At the PET-OMat-S (machine-learned potential) level, ordered In0.25Al0.75P0.5Sb0.5 (No. 156) (remark: without LO-TO splitting) shows a maximum zone-center phonon frequency (no LO-TO splitting) of 414 cm^-1.